Calculated properties

triclinic C₈H₆BrN in No. 2 was studied in r²SCAN+rVV10, where its average Bader charge of C equals 0.12 e, its average Bader charge of H equals 0.06 e, its average Bader charge of N equals -1.29 e and its average Bader charge of Br equals -0.03 e.
RbLuNiO3 in Cmcm was studied in r²SCAN+U, where its average Bader charge of Rb equals 0.85 e, its average Bader charge of Lu equals 2.15 e, its average Bader charge of Ni equals 1.11 e and its average Bader charge of O equals -1.37 e.
Within r²SCAN+U, RbKCoO3 in P21/m is found to have an average Bader charge of Rb of 0.84 e, an average Bader charge of K of 0.84 e, an average Bader charge of Co of 1.63 e and an average Bader charge of O of -1.10 e.
Within r2SCAN, hexagonal Zr₃Rh₂In₃ in No. 189 is found to have an average Bader charge of Zr of 1.53 e, an average Bader charge of Rh of -1.63 e and an average Bader charge of In of -0.44 e.
Within r2SCAN, Yb2W2C3 in C2/m is found to have an average Bader charge of Yb of 1.52 e, an average Bader charge of W of 1.09 e and an average Bader charge of C of -1.74 e.
Within r²SCAN+U, monoclinic SnW(PO₄)₂ in No. 12 is found to have an average Bader charge of Sn of 1.62 e, an average Bader charge of W of 2.64 e, an average Bader charge of P of 3.88 e and an average Bader charge of O of -1.50 e.
Within r²SCAN+U, tetragonal Cs₂TlNi₂F₇ in No. 139 is found to have an average Bader charge of Cs of 0.90 e, an average Bader charge of Tl of 0.89 e, an average Bader charge of Ni of 1.49 e and an average Bader charge of F of -0.81 e.
monoclinic Cu₂ZrSe₂S in No. 12 was studied in r2SCAN, where its average Bader charge of Cu equals 0.37 e, its average Bader charge of Zr equals 1.98 e, its average Bader charge of Se equals -0.84 e and its average Bader charge of S equals -1.03 e.
rhombohedral Sc₈P₃Te₄Se in No. 166 was studied in r2SCAN, where its average Bader charge of Sc equals 1.61 e, its average Bader charge of P equals -2.03 e, its average Bader charge of Te equals -1.31 e and its average Bader charge of Se equals -1.53 e.
Within r²SCAN+U, trigonal NiGeIrO₆ in No. 163 is found to have an average Bader charge of Ni of 1.44 e, an average Bader charge of Ge of 2.53 e, an average Bader charge of Ir of 2.24 e and an average Bader charge of O of -1.03 e.
Within r2SCAN, orthorhombic TiIrAu in No. 63 is found to have an average Bader charge of Ti of 1.56 e, an average Bader charge of Ir of -1.16 e and an average Bader charge of Au of -0.40 e.
La2CrN4 in Pnma was studied in r2SCAN, where its average Bader charge of La equals 1.97 e, its average Bader charge of Cr equals 1.74 e and its average Bader charge of N equals -1.42 e.
RbGeBr2Cl in P4/mmm was studied in r²SCAN+rVV10, where its average Bader charge of Rb equals 0.89 e, its average Bader charge of Ge equals 1.06 e, its average Bader charge of Br equals -0.63 e and its average Bader charge of Cl equals -0.69 e.
cubic Er₄Os₇Ge₆ in No. 229 was studied in r2SCAN, where its average Bader charge of Er equals 1.64 e, its average Bader charge of Os equals -0.74 e and its average Bader charge of Ge equals -0.23 e.
TiTa2Se4S2 in P3m1 was studied in r²SCAN+rVV10, where its average Bader charge of Ti equals 1.80 e, its average Bader charge of Ta equals 1.64 e, its average Bader charge of Se equals -0.80 e and its average Bader charge of S equals -0.92 e.
Within r2SCAN, monoclinic Zr₂IrGe₂ in No. 12 is found to have an average Bader charge of Zr of 1.56 e, an average Bader charge of Ir of -1.65 e and an average Bader charge of Ge of -0.73 e.
Within r2SCAN, orthorhombic AcCoSn₂ in No. 63 is found to have an average Bader charge of Ac of 1.64 e, an average Bader charge of Co of -0.43 e and an average Bader charge of Sn of -0.61 e.
Within r2SCAN, hexagonal MnTa₄S₈ in No. 194 is found to have an average Bader charge of Mn of 1.28 e, an average Bader charge of Ta of 1.74 e and an average Bader charge of S of -1.03 e.
Within r2SCAN, tetragonal Ta₃Pt₄ in No. 139 is found to have an average Bader charge of Ta of 1.36 e and an average Bader charge of Pt of -1.02 e.
La3Ni2As2N3 in I4/mmm was studied in r2SCAN, where its average Bader charge of La equals 1.76 e, its average Bader charge of Ni equals -0.02 e, its average Bader charge of As equals -0.05 e and its average Bader charge of N equals -1.71 e.
Within r²SCAN+U+rVV10, Cs3Cu2CdCl9 in C2/m is found to have an average Bader charge of Cs of 0.87 e, an average Bader charge of Cu of 1.02 e, an average Bader charge of Cd of 1.21 e and an average Bader charge of Cl of -0.65 e.
monoclinic N₂S₃O₅ in No. 14 was studied in r²SCAN+rVV10, where its average Bader charge of N equals -1.54 e, its average Bader charge of S equals 3.21 e and its average Bader charge of O equals -1.31 e.
Within r2SCAN, La3AgAl3Ge2 in P-62m is found to have an average Bader charge of La of 1.35 e, an average Bader charge of Ag of -1.49 e, an average Bader charge of Al of 0.23 e and an average Bader charge of Ge of -1.62 e.
tetragonal Sr₂Zn₃As₂O₂ in No. 139 was studied in r2SCAN, where its average Bader charge of Sr equals 1.53 e, its average Bader charge of Zn equals 0.74 e, its average Bader charge of As equals -1.23 e and its average Bader charge of O equals -1.41 e.
Within r²SCAN+U, tetragonal Cu₃GeO₄ in No. 121 is found to have an average Bader charge of Cu of 0.85 e, an average Bader charge of Ge of 2.42 e and an average Bader charge of O of -1.24 e.
rhombohedral Rb₄CaBr₆ in No. 167 was studied in r²SCAN+rVV10, where its average Bader charge of Rb equals 0.85 e, its average Bader charge of Ca equals 1.55 e and its average Bader charge of Br equals -0.82 e.
Within r2SCAN, Mg3Rh2Au in P4/mmm is found to have an average Bader charge of Mg of 1.59 e, an average Bader charge of Rh of -1.68 e and an average Bader charge of Au of -1.43 e.
Within r2SCAN, trigonal Ag₂Ga₃ in No. 164 is found to have an average Bader charge of Ag of -0.35 e and an average Bader charge of Ga of 0.23 e.
Within r²SCAN+rVV10, tetragonal AgSn₃Te₄ in No. 139 is found to have an average Bader charge of Ag of 0.23 e, an average Bader charge of Sn of 0.71 e and an average Bader charge of Te of -0.59 e.
monoclinic K₃Al₂As₃ in No. 11 was studied in r²SCAN+rVV10, where its average Bader charge of K equals 0.77 e, its average Bader charge of Al equals 2.00 e and its average Bader charge of As equals -2.11 e.
Within r2SCAN, Y2CoNi3Si4 in P-4m2 is found to have an average Bader charge of Y of 1.73 e, an average Bader charge of Co of -0.50 e, an average Bader charge of Ni of -0.91 e and an average Bader charge of Si of -0.06 e.
orthorhombic LaAg₁₀Zn₂ in No. 69 was studied in r2SCAN, where its average Bader charge of La equals 1.62 e, its average Bader charge of Ag equals -0.20 e and its average Bader charge of Zn equals 0.17 e.